Simulation summary

IGZO, O primary knock-on atom (PKA), layered structure with Ga/Zn ordering, lattice parameters b < a < c, bonded to 1 Ga and 3 In, 182-atom cell, 0 K, knock-on direction [-1 0.49 -0.37], 60° away from the nearest bond direction, path passing 0.8 Å from the Zn atom 3.7 Å ahead, one trajectory after a 20.6 eV recoil by HSE06 on r²SCAN geometries (remark: not checked against measurements; may be off, as a trajectory didn't conserve energy well; may depend on the k-points and the cell's size) => highest potential energy of any trajectory frame, referenced to the ideal crystal 16.82 eV
HfO2, recoiling Hf atom, monoclinic baddeleyite structure, axes a < b < c, β = 99°, bonded to 7 O, 192-atom cell at 0 K, kicked along [0.39 -0.19 -1], 57° from pointing at a bonded neighbour, on a line that passes 1.2 Å from the O atom 3.5 Å ahead, one trajectory after a recoil of 42.8 eV by PBEsol on r²SCAN geometries (remark: not checked against measurements; may be off, as a trajectory didn't conserve energy well) => highest potential energy of any trajectory frame, referenced to the ideal crystal 28.35 eV
tungsten diselenide, W primary knock-on atom (PKA), 2H phase, Se coordination 6, 150 atoms, 0 K, r2SCAN+rVV10 a and c, Miller-Bravais recoil direction [-0.32 1 -0.68 -0.47], 16° from the nearest bond, impact parameter 0.7 Å relative to the Se atom 2.4 Å ahead, one trajectory, recoil energy 29.7 eV by r2SCAN (remark: not checked against measurements) => highest potential energy of any trajectory frame, referenced to the ideal crystal 22.90 eV
silicon dioxide, Si primary knock-on atom (PKA), alpha-quartz phase, 4 bonds to oxygen, simulation cell of 180 atoms at 0 K, initial velocity roughly 3° from [0001] and 42° from head-on to a bonded neighbour, O atom 4.3 Å forward along that line and 0.9 Å off it, one run with recoil energy 46.9 eV by r2SCAN (remark: not checked against measurements) => highest potential energy of any trajectory frame, referenced to the ideal crystal 35.67 eV
boron nitride, N primary knock-on atom (PKA), hexagonal BN structure, atom with 3 B neighbours, 192 atoms at 0 K, lattice from r2SCAN+rVV10, recoil direction [-0.1 -0.52 0.62 1] (77° from a bond), passing 1.2 Å from the B atom 3.0 Å along the path, one run with a 24.8 eV recoil by PBEsol on r²SCAN geometries (remark: not checked against measurements) => highest potential energy of any trajectory frame, referenced to the ideal crystal 18.55 eV
gallium(III) nitride (P6_3mc), N primary knock-on atom (PKA), wurtzite, PKA bonded to 4 Ga, 192-atom supercell at 0 K, launched toward a bonded neighbor about 3° off that bond axis, 3° from the direction to a bonded neighbor, 71° from the c axis, impact parameter 0.1 Å with the Ga atom 1.9 Å ahead, single trajectory at a PKA energy of 29.7 eV by RPBE on r²SCAN geometries (remark: not checked against measurements) => highest potential energy of any trajectory frame, referenced to the ideal crystal 25.00 eV
aluminum antimonide (F-43m), Sb primary knock-on atom (PKA), E_PKA = 13.1 eV, single run, coordination 4 Al, 144-atom box, 0 K, recoil angle ≈3° to [111] and 68° to a PKA-to-neighbor bond vector, impact parameter b = 2.3 Å for Al 4.6 Å ahead by r²SCAN molecular dynamics => ΔE_pot at 863.64 fs (relative to the pristine crystal) 9.16 eV
tungsten disulphide, W primary knock-on atom (PKA), 2H phase, S coordination 6, 150 atoms, 0 K, r2SCAN+rVV10 a and c, Miller-Bravais recoil direction [0.69 0.31 -1 -0.51], 31° from the nearest bond, impact parameter 1.2 Å relative to the S atom 2.1 Å ahead, one trajectory, recoil energy 17.2 eV by r²SCAN molecular dynamics => ΔE_pot at 10.66 fs (relative to the pristine crystal) 2.56 eV, ΔE_pot at 13.55 fs (relative to the pristine crystal) 3.67 eV, ΔE_pot at 19.87 fs (relative to the pristine crystal) 5.21 eV, ΔE_pot at 28.96 fs (relative to the pristine crystal) 6.07 eV, ΔE_pot at 43.37 fs (relative to the pristine crystal) 9.17 eV, ΔE_pot at 62.43 fs (relative to the pristine crystal) 10.61 eV